DFT results

Task: estimate the r²SCAN+rVV10 result for W2BC2 in Imm2.
Answer: density of states within about 0.4 eV of the Fermi energy 0.405 states/eV per atom

Q: What does DFT-r2SCAN give for Sr4RhAu in Pmmn (2/2 superlattice)?
A: The ρ is 5.227 g/cc, the mean nearest-neighbour (NN) spacing is 3.141 angstrom, the unit cell dimension a is 5.283 angstrom, the lattice constant b is 7.445 angstrom, the c is 10.51 angstrom and the mean separation ⟨d⟩ between rhodium and its 8 closest neighbors is 3.167 angstrom.

Q: What does DFT-r2SCAN give for ordered Hf0.25Zr0.25Ti0.5N in P2/m?
A: The cell volume per atom is 11 Å³/atom.

Task: estimate the DFT-PBEsol result for TaWAs2 in Pmc21 (1 + 1 superlattice).
Answer: density of states within about 0.4 eV of the Fermi energy 0.430 states/eV per atom